Simulation summary

Cs2Na3LiF6 (C2) by DFT (LDA) (remark: doubtful: it includes the strain energy of another functional's geometry) => energy of mixing from CsNa2F3 and CsLi2F3 in the Immm structure 8.673 meV/atom
Cs$_{2}$NaLi$_{3}$F$_{6}$ (C2, no. 5) by DFT-PBEsol (remark: doubtful: the cell and its end members may not have kept one structure) => energy of mixing from CsNa2F3 and CsLi2F3 in the Immm structure 6.745 meV/atom